Calculated properties

Q: What does r²SCAN give for the (113) surface of tetragonal Pd6InBi in P4/mmm?
A: The electron work function is 4.5 eV.

Q: What does r2SCAN+rVV10 give for the (001) surface of AgIn3As2S2 in P-4m2?
A: The depth of the conduction band minimum below the vacuum level in semilocal DFT is 5.13 eV and the VBM depth below vacuum (semi-local functional) is 5.42 eV.

Task: estimate the r²SCAN result for tetragonal FeCo4 in I4/m (remark: 71% if the elements aren't told apart).
Answer: dominant facet family's share of the equilibrium crystal shape (ECS) area 47 %

Task: estimate the r²SCAN result for the (110) surface of monoclinic Rh4Al13 in C2/m.
Answer: surface energy 1.3 J m-2